DFT results

## RuCo2NiSi8 (Pmmm), under biaxial strain of -0.75% in the (001) plane
PET-OMat-S (machine-learned potential) results
strain energy: 0.919 meV per atom
mean biaxial stress (tension positive): -1.476 GPa

## SnGe3 (R3m), uniaxially strained by -1% along [11-20]
MACE-MPA-0 (machine-learned potential) results
volume: 26.1 Å^3/atom